[LAK] trigonal Y2CH2 [P-3m1], relaxed using the r2SCAN functional (remark: its Fermi surface is small, so slight doping could change this greatly): mean Fermi velocity = 3.51 ×10⁵ m/s
[DFT-HSE06] tetragonal YTe2 [P4/nmm], relaxed using the r2SCAN functional (remark: without dispersion, so weakly bound layers or chains may lie too far apart): mean Fermi velocity = 15.2 ×10⁵ m/s
[DFT-PBEsol] tetragonal YPd5Al2 [I4/mmm], relaxed using the r2SCAN functional: mean Fermi velocity = 6.67 ×10⁵ m/s
[r2SCAN + spin-orbit coupling] tetragonal YCoIn5 [P4/mmm], relaxed using the r2SCAN functional: mean Fermi velocity = 7.32 ×10⁵ m/s
[r2SCAN + spin-orbit coupling] orthorhombic WAlB [Cmcm], r2SCAN-optimized geometry with lattice parameters c < a < b: mean Fermi velocity = 5.25 ×10⁵ m/s
[LAK] hexagonal HfCo3B2 [P6/mmm], relaxed using the r2SCAN functional (remark: the lattice has imaginary phonons at 295 K in one or more functionals): mean Fermi velocity = 5.11 ×10⁵ m/s
[DFT-PBEsol] tetragonal Nb3Au2 [I4/mmm], relaxed using the r2SCAN functional: mean Fermi velocity = 4.44 ×10⁵ m/s
[DFT-r2SCAN] antiperovskite La3InN [Pm-3m], relaxed using the r2SCAN functional (remark: without dispersion, so weakly bound layers or chains may lie too far apart): mean Fermi velocity = 4.81 ×10⁵ m/s
[DFT-HSE06] cubic ZrH2, relaxed using the r2SCAN functional (remark: the lattice has imaginary phonons at 295 K in one or more functionals): mean Fermi velocity = 3.38 ×10⁵ m/s
[DFT-r2SCAN] cubic YCu4In [F-43m], relaxed using the r2SCAN functional (remark: its Fermi surface is small, so slight doping could change this greatly): mean Fermi velocity = 4.34 ×10⁵ m/s
[r2SCAN + spin-orbit coupling] MgAg2In [Fm-3m], r2SCAN structure (remark: the lattice has imaginary phonons at 295 K in one or more functionals): mean Fermi velocity = 14.5 ×10⁵ m/s
[DFT-r2SCAN] hexagonal Lu5Pb3 [P63/mcm], relaxed using the r2SCAN functional: mean Fermi velocity = 2.93 ×10⁵ m/s
[r2SCAN + spin-orbit coupling] tetragonal Mg2Ir5GeB2 [P4/mbm], relaxed using the r2SCAN functional: mean Fermi velocity = 6.81 ×10⁵ m/s
[DFT-r2SCAN] I [Immm], r2SCAN structure, axes a < b < c (remark: without dispersion, so weakly bound layers or chains may lie too far apart; the lattice has imaginary phonons at 295 K in one or more functionals): mean Fermi velocity = 13.5 ×10⁵ m/s
[LAK] Pt5P2 [C2/c], r2SCAN structure, axes b < c < a: mean Fermi velocity = 4.82 ×10⁵ m/s
[DFT-PBEsol] NaAuIn2 [Cmcm], r2SCAN structure, axes a < c < b: mean Fermi velocity = 8.48 ×10⁵ m/s
[DFT-r2SCAN] cubic LaPd3S4 [Pm-3n], relaxed using the r2SCAN functional: mean Fermi velocity = 3.52 ×10⁵ m/s
[DFT-PBEsol] hexagonal SrNi3Ge2 [P63/mmc], relaxed using the r2SCAN functional: mean Fermi velocity = 5.96 ×10⁵ m/s
[r2SCAN + spin-orbit coupling] hexagonal LaNi4B [P6/mmm], relaxed using the r2SCAN functional: mean Fermi velocity = 3.84 ×10⁵ m/s
[DFT-r2SCAN] ThCr2Si2-type SrCo2Si2, relaxed using the r2SCAN functional: mean Fermi velocity = 5.48 ×10⁵ m/s
[DFT-PBEsol] orthorhombic Rh2Si [Pnma], r2SCAN cell and atomic positions, with c > a > b: mean Fermi velocity = 2.67 ×10⁵ m/s
[DFT-HSE06] cubic La4CoCd [F-43m], relaxed using the r2SCAN functional: mean Fermi velocity = 2.45 ×10⁵ m/s
[DFT-PBEsol] CdI2-type RhTe2, relaxed using the r2SCAN functional (remark: without dispersion, so weakly bound layers or chains may lie too far apart): mean Fermi velocity = 6.80 ×10⁵ m/s
[DFT-HSE06] orthorhombic Lu5Au2Te2 [Cmce], structure optimized with r2SCAN, axes chosen so that a > c > b (remark: without dispersion, so weakly bound layers or chains may lie too far apart): mean Fermi velocity = 2.38 ×10⁵ m/s